r2SCAN meta-GGA gives CuPt-ordered GaAlAs2 (R3m) (+0.75% uniaxial strain along [0001]) (remark: without LO-TO splitting) an ω_max(Γ) of 360 cm⁻¹. PET-MAD-S 1.6 (machine-learned potential) predicts that NbTiSi2 (Immm, orthorhombic) (under uniaxial strain of -2.4% in the [010] direction) (remark: without LO-TO splitting) has an ω_max(Γ) of 368 cm⁻¹.